We ran r²SCAN on O interstitial near the interface of SiO₂ on the (0001) and (000-1) faces of 4H-SiC, model 3 (0.1 Å into the 4H-SiC from interface 1, the Si face, (0001), of 4H-SiC against SiO2, bonded to 1 C + 1 Si at charge 0) (remark: one site in one model; shallow levels aren't counted) and found that its stable charge state across the 4H-SiC band gap is 0.00 e.